First-principles data

| Formula | Functional | Remark | Relative energy of substitutional H, referenced to the most stable H state there [eV] | ΔE(H_i) relative to the most stable H state there [eV] |
|---|---|---|---|---|
| H diffusion along the Σ3(112)[1-10] symmetric tilt GB in fcc Rh | PBEsol | the same calculation in r2SCAN missed its lab check | 1.52 | 0.00 |
| H diffusion along the (11-22)[1-100] symmetric tilt grain boundary in hcp Ru | r2SCAN | this method missed its lab check | 1.94 | 0.00 |